Y2Zn2Al3 [Cmcm]
functional: r²SCAN
interband imaginary permittivity ε″ at 3 eV: 15
interband imaginary permittivity ε″ at 5 eV: 7.4